When gaseous GaMe(OiPr) (name: isopropoxo(methyl)gallium) is calculated with ωB97M-V//ωB97X-D3(BJ) (remark: not checked against measurements), the vertical ionization energy is 7.37 eV, the adiabatic ionization potential is 6.32 eV, the vertical first electron affinity is 0.96 eV, the adiabatic EA is 1.53 eV and the anion vertical detachment energy is 1.81 eV.

We ran ωB97M-V//ωB97X-D3(BJ) on gaseous Ga(vinyl) (name: vinylgallium) (remark: not checked against measurements) and found that its vertical ionization energy is 8.08 eV and its adiabatic ionization potential is 7.89 eV.

When gaseous AlO(OH) (name: hydroxooxoaluminium) is calculated with B2GP-PLYP-D3(BJ)//ωB97X-D3(BJ) (remark: not checked against measurements), the vertical ionization energy is 10.04 eV, the adiabatic ionization potential is 9.75 eV, the vertical first electron affinity is 0.72 eV, the adiabatic EA is 1.18 eV and the anion vertical detachment energy is 2.00 eV.

When gaseous i-Si4H10 (name: isotetrasilane) is calculated with r2SCAN-D4//ωB97X-D3(BJ) (remark: this method's mean absolute error is over its lab check's limit), the vertical ionization energy is 9.58 eV.

When gaseous WI5 (name: tungsten pentaiodide) is calculated with CCSD(T)//ωB97X-D3(BJ) (remark: not checked against measurements), the vertical ionization energy is 7.66 eV and the adiabatic EA is 3.68 eV.

When gaseous Ni(EtCp)2 (name: bis(ethylcyclopentadienyl)nickel) is calculated with ωB97M-V//ωB97X-D3(BJ), the vertical ionization energy is 6.60 eV and the adiabatic ionization potential is 6.24 eV.

We ran PBE0-D3(BJ)//ωB97X-D3(BJ) on gaseous MoH(CO)2 (name: dicarbonylhydridomolybdenum) (remark: not checked against measurements) and found that its vertical ionization energy is 7.89 eV and its vertical first electron affinity is 1.24 eV.

We ran ωB97M-V//ωB97X-D3(BJ) on gaseous Co(tBu-dad) (name: (1,4-di-tert-butyl-1,4-diazabutadiene)cobalt) (remark: not checked against measurements; a ground state's spin is unsure; spin-contaminated) and found that its vertical ionization energy is 5.53 eV.

We ran r2SCAN-D4//ωB97X-D3(BJ) on gaseous SnCl4(NH3) (name: amminetetrachlorotin) (remark: not checked against measurements) and found that its vertical ionization energy is 10.33 eV, its adiabatic ionization potential is 9.80 eV, its vertical first electron affinity is 0.94 eV, its adiabatic EA is 2.21 eV and its anion vertical detachment energy is 3.56 eV.

When gaseous GaF3(CO) (name: carbonyltrifluorogallium) is calculated with B2GP-PLYP-D3(BJ)//ωB97X-D3(BJ) (remark: not checked against measurements), the vertical ionization energy is 14.09 eV, the vertical first electron affinity is 0.09 eV, the adiabatic EA is 1.71 eV and the anion vertical detachment energy is 2.98 eV.

We ran PBE0-D3(BJ)//ωB97X-D3(BJ) on gaseous IrH2 (name: iridium dihydride) (remark: not checked against measurements) and found that its vertical ionization energy is 8.82 eV, its adiabatic ionization potential is 8.77 eV and its vertical first electron affinity is 0.80 eV.

When gaseous WF5(OiPr) (name: pentafluoro(isopropoxo)tungsten) is calculated with B2GP-PLYP-D3(BJ)//ωB97X-D3(BJ) (remark: not checked against measurements), the vertical ionization energy is 12.10 eV, the vertical first electron affinity is 1.70 eV, the adiabatic EA is 2.28 eV and the anion vertical detachment energy is 2.80 eV.

When gaseous BMe2(OAc) (name: (acetato)dimethylborane) is calculated with B2GP-PLYP-D3(BJ)//ωB97X-D3(BJ) (remark: not checked against measurements), the vertical ionization energy is 10.67 eV and the adiabatic ionization potential is 9.47 eV.

When gaseous SnMe(OMe)2 (name: dimethoxo(methyl)tin) is calculated with r2SCAN-D4//ωB97X-D3(BJ) (remark: not checked against measurements), the vertical ionization energy is 7.75 eV, the adiabatic ionization potential is 7.09 eV, the vertical first electron affinity is 1.60 eV, the adiabatic EA is 2.31 eV and the anion vertical detachment energy is 2.71 eV.

When gaseous Hf(iPr)(OMe)3 (name: isopropyltrimethoxohafnium) is calculated with B2GP-PLYP-D3(BJ)//ωB97X-D3(BJ) (remark: not checked against measurements), the vertical ionization energy is 8.04 eV and the adiabatic ionization potential is 7.21 eV.

We ran B2GP-PLYP-D3(BJ)//ωB97X-D3(BJ) on gaseous Fe(PF3)2 (name: bis(trifluorophosphine)iron) (remark: not checked against measurements; spin-contaminated) and found that its vertical ionization energy is 7.42 eV, its adiabatic ionization potential is 6.11 eV, its vertical first electron affinity is 1.01 eV, its adiabatic EA is 1.23 eV and its anion vertical detachment energy is 1.52 eV.